Calculated properties

Within DFT (PBEsol), CSi3O8 in P3m1 is found to have a crystal density of 2.047 g/cm^3, an avg. NN distance rNN of 1.500 Å, an a-axis lattice constant of 5.040 Å, a lattice parameter c of 8.267 Å and a mean bond length between the C site and its 4 nearest neighbours of 1.390 Å.

Within PET-MAD-S 1.6 (machine-learned potential), SnGe3Si12 in Cm (+2.4% biaxial strain in the (100) plane) is found to have a mean atomic volume of 22.1 A^3/atom.

HfTaTe₄ in P2/m was studied in PBE+D3(BJ), where its mean bond length between the Hf site and its 6 nearest neighbours equals 2.846 Å.

ZrSSe in P3m1 was studied in HSE06 hybrid DFT, where its theoretical electronic band gap equals 1.11 eV. Measurements on ZrSSe (P-3m1) find a band gap of 1.46 eV (single crystal, n-type, approximate).

MgZrF6 in Fm-3m (at 20 GPa) was studied in DFT (PBE) (remark: without LO-TO splitting), where its highest Γ-point phonon frequency equals 809 cm⁻¹.

Within DFT (PBE), Zr₂PbBaO₆ in Pmm2 ((010) biaxial strain, ε = +3%) is found to have a strain energy of 16.79 meV per atom and an average in-plane normal stress (+ tensile, − compressive) of 5.424 GPa.

Al₂Cu₃Pt₃ in R-3m was studied in PET-OMat-S (machine-learned potential) (remark: without LO-TO splitting), where its highest Γ-point phonon frequency equals 283 cm⁻¹.

Within HSE06 hybrid DFT, an ultrathin sheet of ScAsSe₂Te (remark: doubtful: the step to a band edge, which was taken from another method's bands, may not hold here) is found to have a theoretical electronic band gap of 1.86 eV.

Within DFT (PBEsol), AlNb₄C₃ in P6₃/mmc (P = 4 GPa) is found to have a mean atomic volume of 12.5 A^3/atom.

Co3Ge2 in P-6m2 was studied in r2SCAN meta-GGA, where its net magnetic moment μ equals 0.61 μB per atom.

layered hexagonal scandium(III) nitride was studied in DFT (PBE), where its theoretical Eg (direct) equals 1.183 eV. In the lab, ScN (rock-salt, Fm-3m) shows a smallest direct gap of 2.1 eV.

Within DFT (PBEsol), Cd2SSe in P3m1 (-4.5% biaxial strain in the (0001) plane) is found to have an a-axis lattice constant of 4.015 Å, a lattice parameter c of 7.150 Å, a crystal density of 5.588 g/cm^3, an avg. NN distance rNN of 2.513 Å, a smallest first-neighbour distance of cadmium of 2.488 Å and a maximum first-shell Cd–neighbour separation r_max of 2.602 Å.

SnSi3Ge4 in P-4m2 (-0.8% uniaxial strain along [001]) was studied in DFT (PBE), where its a-axis lattice constant equals 4.070 Å, its lattice parameter c equals 11.42 Å, its crystal density equals 4.332 g/cm^3, its avg. NN distance rNN equals 2.464 Å, its smallest first-neighbour distance of germanium equals 2.438 Å and its maximum first-shell Ge–neighbour separation r_max equals 2.615 Å.

Cs2Tl2BrCl5 in I4mm was studied in HSE06@PBE, where its theoretical electronic band gap equals 1.26 eV.

Within PBE+U, MnNbF7 in P21/m is found to have a net magnetic moment μ of 0.56 μB per atom.

Within DFT (PBE), AlGaInP₃ in P3m1 (shear strain of +1.2% between the [1-100] and [0001] directions) is found to have an avg. NN distance rNN of 2.406 Å, a smallest first-neighbour distance of phosphorus of 2.374 Å and a maximum first-shell P–neighbour separation r_max of 2.577 Å.

Al₃LaO₆ in R3 (at the lattice parameters of InAl₃O₆) was studied in MACE-MPA-0 (machine-learned potential), where its G_VRH equals 117.5 GPa, its aggregate Young's modulus Y (VRH) equals 302.7 GPa, its elastic stiffness c11 equals 453.7 GPa, its elastic stiffness c12 equals 168.1 GPa, its elastic stiffness c13 equals 126.2 GPa and its elastic stiffness c33 equals 401.4 GPa.

CaSrSTe in R3m (under uniaxial strain of -1% in the [0001] direction) was studied in DFT (PBE), where its a-axis lattice constant equals 4.397 Å, its lattice parameter c equals 21.50 Å, its crystal density equals 3.977 g/cm^3, its avg. NN distance rNN equals 3.035 Å, its smallest first-neighbour distance of sulfur equals 2.973 Å and its maximum first-shell S–neighbour separation r_max equals 3.049 Å.

Within PBE+D3(BJ)-ATM, Y2InN3 in P-3m1 (at 5 GPa) is found to have a mean atomic volume of 13.5 A^3/atom.

Within rev-vdW-DF2, AlB₅N₆ in Amm2 (P = 2 GPa) is found to have a maximum first-shell B–neighbour separation r_max of 1.540 Å and a relative volume change of -4.753 %.

Within rev-vdW-DF2, an ultrathin sheet of Bi₃SbTe₆ (+2% uniaxial strain along the shortest lattice vector, other dimensions fixed) (remark: doubtful) is found to have an E_vac − E_CBM of 4.75 eV.

Within PET-OMat-S (machine-learned potential), Tl₃Gd in Pm-3m is found to have a G_VRH of 21.82 GPa, an aggregate Young's modulus Y (VRH) of 56.41 GPa, an elastic stiffness c11 of 64.43 GPa, an elastic stiffness c12 of 35.79 GPa, an elastic stiffness c44 of 28.94 GPa and a Poisson's ratio from the Hill-averaged bulk and shear moduli of 0.293.

Within DFT (PBE), scandium orthoniobate in Cmmm is found to have a min. optical phonon freq. at Γ (imag. as negative) of -159.2 cm⁻¹.

BiSbI in Cm was studied in r²SCAN+D3(BJ) (remark: doubtful: it includes the strain energy of another functional's geometry), where its formation energy per atom equals -0.24 eV atom⁻¹.